Computed values

r²SCAN+rVV10 predicts that lithium metaphosphate (LiPO3) (space group Cc, No. 9) has a static k value of 3.9.
r²SCAN with spin-orbit coupling gives La2GeI2 (space group R-3m, No. 166) an E_inv (r2SCAN, negative for inverted bands) of 0.57 eV.
r²SCAN+rVV10 gives post-perovskite calcium iridate a formation energy from the elements of -1.95 eV atom⁻¹.
DFT-PBE gives AlCdLa (space group Imma, No. 74) a formation energy from the elements of -0.39 eV atom⁻¹.